DFT results

| formula | space group | functional | result |
|---|---|---|---|
| SnZrBa2O6 | No. 123 | r²SCAN | average electron effective mass 0.33 m_e |
| CaMgTa4O10 | Amm2 | r²SCAN | ΔEf -2.71 eV/atom |